LAK on r2SCAN geometries predicts that an In atom (bonded to 5 O; to 6 O without the defect; 3.96 Å from the defect) at interstitial H (charge -1; as a hydroxyl; nearest metals Zn at 2.4 Å, Ga at 2.4 Å, Ga at 2.8 Å, Ga at 3.4 Å and Ga at 3.6 Å) in a-InGaZnO₄ obtained at a quenching rate of 270 K ps⁻¹ (remark: such values missed their lab check, which had only other elements; a learned potential made the glass; metals trap two of the electrons, and in HSE06 such forms are almost never as stable as charge +1; includes a lasting rearrangement of the glass) has a QCC C_Q for In-115 of 198 MHz.